Formula & Symmetry & System & Method & Electronic density of states near the Fermi level (within about 0.4 eV) [states/eV per atom] \\
\hline
AuSb & R-3m, no. 166 & - & r2SCAN & 0.441 \\
Ba₂Zr₆O₁₃ & C2/m, no. 12 & neutral Li interstitial (Liᵢ), supercell of 42 atoms & SOGGA & 0.243 \\
La₃Fe₂Cu₂Si₄ & Immm, no. 71 & - & HSEsol & 0.483 \\
La5CSe4 & I4 & - & optPBE-vdW & 0.510 \\
Zr6B2CS3 & P-1 & neutral C-on-B antisite, 36-atom cell & HSEsol & 0.263 \\
Y10In3Te3 & P-62m & S substituting for Te, 1 in 6 & r2SCAN & 0.678 \\
Ta₃Mo₅ & Im-3m, no. 229 & neutral Mo monovacancy (V_Mo) (next to 8 Mo), supercell of 32 atoms & HSE12 & 0.514 \\
V₂W₂CN₃ & Fmm2, no. 42 & P substitutional on N (P_N) (next to 4 V and 2 W), 1-in-9 replacement & HSE06 & 0.166 \\
Ti₂As & Pnma, no. 62 & Ga substitutional on As (Ga_As), 1-in-8 replacement & r2SCAN-L & 0.913 \\
Lu₅Sn₃O & Fmmm, no. 69 & - & r2SCAN+SOC & 0.541 \\
Hf₄GaC₂Se & P-6m2, no. 187 & - & PBEsol & 0.248 \\
B2 ruthenium aluminide & Pm-3m, no. 221 & - & HISS & 0.545 \\